Simulation summary

Al3Pt2 (P-3m1, no. 164) / r²SCAN+rVV10 / D(E) averaged from about 0.2 eV below to about 0.2 eV above E_F: 0.167 states/eV per atom
Nb2WMo2 (R-3m), -3% biaxial strain in the (0001) plane, other dimensions held / LAK / D(E) averaged from about 0.2 eV below to about 0.2 eV above E_F: 0.469 states/eV per atom
TaNbP2 (Pmm2), -0.8% uniaxial strain along [010] / DFT (PBE) / D(E) averaged from about 0.2 eV below to about 0.2 eV above E_F: 0.197 states/eV per atom / total energy per atom referenced to zero strain: 0.970 meV atom⁻¹ / σ_uniaxial (tensile > 0): -2.438 GPa
WVO4 (I-4m2, no. 119), started as F222 / LAK / D(E) averaged from about 0.2 eV below to about 0.2 eV above E_F: 0.385 states/eV per atom / DOS spin polarization near E_F: 84.93 % / largest on-site spin moment: 2.130 Bohr magnetons
Heusler Rh2CuSn (Fm-3m) / DFT (PBE) / D(E) averaged from about 0.2 eV below to about 0.2 eV above E_F: 0.401 states/eV per atom / average electron speed at the Fermi level: 5.081 10⁵ m/s
Heusler MnCo2Si (Fm-3m) / DFT (PBE) / D(E) averaged from about 0.2 eV below to about 0.2 eV above E_F: 0.292 states/eV per atom / average electron speed at the Fermi level: 5.320 10⁵ m/s / DOS spin polarization near E_F: 99.43 % / largest on-site spin moment: 2.851 Bohr magnetons [lab value: ordered moment = 3.57 μB (Heusler, for Mn)]
ordered GaP0.2Sb0.8 (R3m, no. 160), on the lattice of In5PSb4 / rSCAN (remark: doubtful) / D(E) averaged from about 0.2 eV below to about 0.2 eV above E_F: 0.069 states/eV per atom
TiC (P63/mmc, no. 194) / WC / D(E) averaged from about 0.2 eV below to about 0.2 eV above E_F: 0.122 states/eV per atom
HfNi5 (F-43m, no. 216) / r²SCAN+rVV10 / D(E) averaged from about 0.2 eV below to about 0.2 eV above E_F: 0.986 states/eV per atom
TiMoCoAl (Pmmm) / r²SCAN+rVV10 / D(E) averaged from about 0.2 eV below to about 0.2 eV above E_F: 1.040 states/eV per atom / average electron speed at the Fermi level: 3.143 10⁵ m/s
HfSeTe (P-6m2, no. 187), on the lattice of MoSeTe / DFT-LDA / D(E) averaged from about 0.2 eV below to about 0.2 eV above E_F: 0.703 states/eV per atom
TiPt3Si4 (Pm, no. 6), +1.5% biaxial strain in the (001) plane / DFT (PBEsol) (remark: doubtful: the average over energy may be far from the value at the Fermi level itself, and can even change the other way) / D(E) averaged from about 0.2 eV below to about 0.2 eV above E_F: 0.565 states/eV per atom